Calculated properties

Calculations on the reaction O-SiH3* + H2O + H2O → O-SiH2(OH)* + H2 + H2O (co-reactant's ligand exchange; following O-H* + SiH3(NiPr2) → O-SiH3* + HNiPr2; the grafted Si is bonded to one O of the surface) on α-cristobalite SiO2(101) with 4.9 single silanols per nm² (1.63 nm² cell) with r2SCAN+rVV10 yield a lower bound on ν_imag at the transition state of 238 cm⁻¹.